{"compound": "Ta4Cr3WN8", "space_group": "P-6m2", "method": "MS2", "remark": "doubtful: it includes the strain energy of another functional's geometry", "energy of mixing from TaWN2 and TaCrN2 in the P-6m2 structure [meV/atom]": -52.89}